DFT results

Crystal, Symmetry, Case, Theory, Thermopower at 300 K for a doping level of 1e+18 cm⁻³ [μV/K], Thermopower at 300 K for a doping level of 1e+19 cm⁻³ [μV/K], Thermopower at 300 K for a doping level of 1e+20 cm⁻³ [μV/K], Thermopower at 300 K for a doping level of 1e+21 cm⁻³ [μV/K]
AgHg2GaS4, I-42m, holes, HSE06 + SOC, 592, 395, 211, 82